Within r2SCAN, Sc8Ge3AsTe4 (space group R-3m, #166) is found to have a heat of formation of -1.28 eV per atom.